DFT results

c-indium oxide, Si_In-Si_In, charge +2, C1 symmetry, local vibrational mode: the 5th highest of 8 found about its light atoms, mainly a stretch of O-Si / r2SCAN (remark: its lab check passed, but had no case like this; further local modes may be missing) / vibrational isotope shift Δν in the harmonic approximation with both Si atoms of the complex changed from ²⁸Si to ³⁰Si: -5.6 cm⁻¹ / ¹⁶O → ¹⁸O isotope shift of the harmonic frequency for an O atom 1.70 Å from the defect Si atom: -27.5 cm⁻¹
diamond-cubic germanium in Fd-3m, no. 227, N_Ge-Al_Ge, at the measured lattice, charge -2, Cs symmetry, local vibrational mode: the 3rd highest of 5 / r2SCAN (remark: the cell may be too small) / harmonic wavenumber shift Δν for ¹⁵N-for-¹⁴N substitution at the defect's nitrogen atom: -1.1 cm⁻¹
molybdenite (molybdenum disulfide) in P63/mmc, no. 194, O_S-F_S, 2H polytype, at the measured lattice, charge +1, C3v symmetry, local vibrational mode: the highest of 3, shared by the defect's F and O / r2SCAN / harmonic ¹⁶O → ¹⁸O isotope shift for the defect O atom: -24.0 cm⁻¹
ZB gallium arsenide, B_Ga-As_Ga, charge +1, Cs symmetry, local vibrational mode: the highest of 3 / r2SCAN / ¹¹B→¹⁰B isotope shift of the harmonic frequency for the defect's B atom: 22.8 cm⁻¹
hexagonal La2O3 in P-3m1, Al on La's site next to a vacancy of O, charge +2, at a 6-fold site of O, 4-fold site of O and a 4-fold site of O, C1 symmetry, local vibrational mode: the 3rd highest of 4, mainly a stretch of O-Al / r2SCAN (remark: its lab check passed, but had no case like this) / ¹⁶O → ¹⁸O isotope shift of the harmonic frequency for an O atom 1.81 Å from the defect Al atom: -14.8 cm⁻¹
wurtzite gallium nitride, S_N-B_Ga, charge +1, Cs symmetry, local vibrational mode: the 6th highest of 8, in a phonon gap / r2SCAN (remark: its lab check passed, but had no case like this) / ¹¹B→¹⁰B isotope shift of the harmonic frequency for the defect's B atom: 4.1 cm⁻¹ / Δω_harm (¹⁴N → ¹⁵N at an N site 1.60 Å from the defect B): -4.8 cm⁻¹
cubic aluminum arsenide, O_As-C_As, charge 0, Cs symmetry, local vibrational mode: the 9th highest of 12 found about its light atoms, mostly of atoms other than the defect's C and O, in a phonon gap / r2SCAN (remark: its lab check passed, but had no case like this; further local modes may be missing) / change in harmonic wavenumber when the defect's carbon-12 atom is replaced by carbon-13: -1.0 cm⁻¹
diamond (carbon), H_i-Ge_C, charge +1, C1 symmetry, local vibrational mode: the highest of 2, an asymmetric C-H-C stretch / r2SCAN (remark: rough, as the stretch pulls hard on its neighbours) / H→D isotope shift of the defect's harmonic vibrational frequency: -889.4 cm⁻¹ / ratio of harmonic wavenumbers before and after replacing the H atom in the defect with deuterium: 1.395